α-Al₂O₃ (R3̄c), Hf_Al-La_Al, charge 0, spin 1/2, about C3 symmetry, nucleus: Hf with 6 O at 2.06 to 2.11 Å, part of the defect and with the most spin / HSE06 (remark: hardly checked against measurements for such a metal; the orbital term is left out, and may be large; the isotropic part lacks core polarization) / smallest-magnitude principal value of the ¹⁷⁷Hf hyperfine tensor: -1.01 MHz / hafnium-177 hyperfine interaction tensor eigenvalue with the middle absolute value: -1.01 MHz / ¹⁷⁷Hf principal hyperfine coupling constant (largest in magnitude): 26.1 MHz
baddeleyite-type HfO₂, Mg_Hf-Cuᵢ, charge 0, spin 1/2, about C1 symmetry, nucleus: Hf with 7 O at 2.07 to 2.22 Å and 1 Cu at 2.65 Å, 2.65 Å from the atom with the most spin / HSE06 (remark: hardly checked against measurements for such a metal; the isotropic part lacks core polarization) / smallest-magnitude principal value of the ¹⁷⁷Hf hyperfine tensor: -3.99 MHz / hafnium-177 hyperfine interaction tensor eigenvalue with the middle absolute value: -4.30 MHz / ¹⁷⁷Hf principal hyperfine coupling constant (largest in magnitude): -4.84 MHz